Calculated properties

We ran r2SCAN+rVV10 on a free-standing (111) slab of polar orthorhombic (Pca21) ZrO₂ with 4 cation layers (polar axis along c, 4 H₂O adsorbed on each surface and 1 H⁺ transferred from the positive to the negative surface per 46 Å² cell) (remark: not checked against measurements; some molecules are loosely bound and turn easily; sensitive to the arrangement of H) and found that its vacuum level (VL) offset of the +P face with respect to the −P face is 0.79 eV and its ΔIP vs. bare film (bulk VBM reference, mean of both surfaces) is -1.55 eV.
When the first transition state in the aqueous cleavage of the Si-H bond of SiH(SiH3)2-H (a cluster model of silicon) by OH⁻ (6 further explicit waters, etchant at 1 mol/L, associative path; at this point: Si-O forms) is calculated with B3LYP-D4/C-PCM, the Si–H(leaving group) distance is 1.541 Å, the imaginary frequency magnitude is 107 cm-1, the length of the forming Si–O bond is 2.241 Å and the attack angle relative to the bond to the leaving group is 178 °.
We ran ωB97M-V//ωB97X-D3(BJ) on gaseous WCp2H⁻ (anion of: bis(cyclopentadienyl)hydridotungsten) and found that its GS spin multiplicity is 1.
We ran r2SCAN+rVV10 on the band of the O-H stretch of weakly hydrogen-bonded OH bonded to Si (4 modes per cell) at the reacting site before the step O-H* + MoOCl4 → O-MoOCl3* + HCl on SiO₂(101) (α-cristobalite, 4.9 single silanols/nm²) (lateral cell size 1.6 nm²) (remark: not checked against measurements) and found that its integrated IR absorption intensity per cell, polarised along the surface normal is 70 km/mol.